DFT results

HSE06 run on diamond-cubic Ge, (v(Ge)–C(Ge)) defect complex, at the measured lattice, charge -1, spin 1/2, about Cs symmetry, nucleus: Ge with 4 Ge at 2.44 to 2.48 Å, 3.55 Å from the atom with the most spin, mean of 2 alike (remark: sensitive to the k-mesh) finished: ∫(ρ↑ − ρ↓) dV over the atom's Voronoi cell = 0.044 electrons, PAW-sphere s spin population of the atom = 0.005 electrons, p-projected spin magnetization within the atom's PAW sphere = 0.026 electrons, d-orbital spin population in the atom's PAW sphere = 0.001 electrons
HSE06 run on monoclinic ZrO2, (N(O)–F(O)) defect complex, charge -1, spin 1/2, on the O site with 4 Zr at a mean 2.21 Å and the O site with 3 Zr at a mean 2.09 Å, about C1 symmetry, nucleus: Zr with 7 O at 2.05 to 2.30 Å, 3.3 Å from the atom with the most spin finished: ∫(ρ↑ − ρ↓) dV over the atom's Voronoi cell = 0.064 electrons, PAW-sphere s spin population of the atom = 0.005 electrons, d-orbital spin population in the atom's PAW sphere = 0.044 electrons
HSE06 run on hexagonal La2O3 [P-3m1], (H(i)–N(O)) defect complex, charge +1, spin 1/2, on the O site with 6 La at a mean 2.73 Å, about C1 symmetry, nucleus: La with 6 O at 2.32 to 2.76 Å and 1 N at 2.80 Å, 2.8 Å from the atom with the most spin (remark: this charge is never the stable one) finished: ∫(ρ↑ − ρ↓) dV over the atom's Voronoi cell = -0.005 electrons, p-projected spin magnetization within the atom's PAW sphere = -0.001 electrons, d-orbital spin population in the atom's PAW sphere = -0.002 electrons
r2SCAN on HSE06 geometries run on zinc-blende InP [F-43m], S on P's site next to a vacancy of In, charge 0, spin 1, about Cs symmetry, nucleus: P with 4 In at 2.56 Å, 4.05 Å from the atom with the most spin, mean of 2 alike (remark: the ground state is unsure) finished: ∫(ρ↑ − ρ↓) dV over the atom's Voronoi cell = 0.046 electrons
PBEsol on HSE06 geometries run on 4H-SiC, pair made of vanadium replacing Si and P replacing C, 4H polytype, charge 0, spin 1, on the quasi-cubic site of C and the quasi-cubic site of Si, about C3v symmetry, nucleus: Si with 3 C at 1.86 to 1.88 Å and 1 P at 2.15 Å, 3.72 Å from the atom with the most spin, mean of 3 alike finished: ∫(ρ↑ − ρ↓) dV over the atom's Voronoi cell = 0.017 electrons
r2SCAN on HSE06 geometries run on alpha-quartz SiO2, (K(i)–Ga(Si)) defect complex, charge +1, spin 1/2, about C1 symmetry, nucleus: Si with 4 O at 1.60 to 1.62 Å, 3.53 Å from the atom with the most spin (remark: HSE06, which gave the structure, may spread the hole too far) finished: ∫(ρ↑ − ρ↓) dV over the atom's Voronoi cell = -0.001 electrons
PBEsol on HSE06 geometries run on HfO2 [Pca21], W(Hf) defect, charge -3, spin 1/2, about C1 symmetry, nucleus: Hf with 8 O at 2.03 to 2.86 Å, 3.7 Å from the atom with the most spin (remark: the electron may be partly the host's own) finished: ∫(ρ↑ − ρ↓) dV over the atom's Voronoi cell = 0.006 electrons
r2SCAN on HSE06 geometries run on hafnon (HfSiO4), Ni(Hf) defect, charge 0, spin 1, about C1 symmetry, nucleus: Hf with 8 O at 2.08 to 2.29 Å, 3.28 Å from the atom with the most spin finished: ∫(ρ↑ − ρ↓) dV over the atom's Voronoi cell = 0.000 electrons
DD-PBE0 on HSE06 geometries run on zinc-blende SiGe, Pd(Si) defect, an ordered alloy, charge +1, spin 1/2, about C3v symmetry, nucleus: Si with 4 Ge at 2.40 Å, 10.02 Å from the atom with the most spin, mean of 3 alike (remark: sensitive to the k-mesh) finished: ∫(ρ↑ − ρ↓) dV over the atom's Voronoi cell = 0.008 electrons
PBEsol on HSE06 geometries run on zinc-blende GaP, (Zn(Ga)–Zn(Ga)) defect complex, charge -1, spin 1/2, about C2v symmetry, nucleus: P with 4 Ga at 2.36 to 2.38 Å, 7.7 Å from the atom with the most spin, mean of 2 alike (remark: probably depends on the cell's size) finished: ∫(ρ↑ − ρ↓) dV over the atom's Voronoi cell = 0.024 electrons
HSE06 run on α-Al2O3 [R-3c], Si on Al's site next to Zn on Al's site, charge +1, spin 1/2, about C1 symmetry, nucleus: Si with 6 O at 1.73 to 1.88 Å, part of the defect, 3.23 Å from the atom with the most spin finished: ∫(ρ↑ − ρ↓) dV over the atom's Voronoi cell = 0.000 electrons
HSE06 run on beta-Si3N4 [P63/m], Ir on Si's site, charge 0, spin 1/2, about Cs symmetry, nucleus: Si with 4 N at 1.71 to 1.72 Å, 3.14 Å from the atom with the most spin finished: ∫(ρ↑ − ρ↓) dV over the atom's Voronoi cell = 0.007 electrons, PAW-sphere s spin population of the atom = 0.001 electrons, p-projected spin magnetization within the atom's PAW sphere = 0.003 electrons, d-orbital spin population in the atom's PAW sphere = 0.002 electrons
HSE06 run on wurtzite AlN, Au(Al) defect, charge +1, spin 3/2, about C3v symmetry, nucleus: Au with 4 N at 2.11 to 2.12 Å, part of the defect and with the most spin finished: ∫(ρ↑ − ρ↓) dV over the atom's Voronoi cell = 0.799 electrons, PAW-sphere s spin population of the atom = -0.042 electrons, p-projected spin magnetization within the atom's PAW sphere = 0.164 electrons, d-orbital spin population in the atom's PAW sphere = 0.631 electrons
r2SCAN on HSE06 geometries run on C [Fd-3m], Ag on C's site, charge -1, spin 1, about C3v symmetry, nucleus: C with 4 C at 1.54 to 1.56 Å, 2.97 Å from the atom with the most spin, mean of 3 alike finished: ∫(ρ↑ − ρ↓) dV over the atom's Voronoi cell = 0.015 electrons
PBEsol on HSE06 geometries run on anatase TiO2, Co(Ti) defect, charge +2, spin 3/2, about C1 symmetry, nucleus: Ti with 6 O at 1.86 to 2.32 Å, 3.13 Å from the atom with the most spin (remark: a lower, rearranged state exists; another electronic state than HSE06's) finished: ∫(ρ↑ − ρ↓) dV over the atom's Voronoi cell = -0.012 electrons
r2SCAN on HSE06 geometries run on zinc-blende GaAs [F-43m], Se on As's site next to interstitial H, charge +1, spin 1/2, about C3v symmetry, nucleus: Ga with 4 As at 2.44 to 2.45 Å, 6.82 Å from the atom with the most spin, mean of 3 alike (remark: this charge is never the stable one) finished: ∫(ρ↑ − ρ↓) dV over the atom's Voronoi cell = 0.013 electrons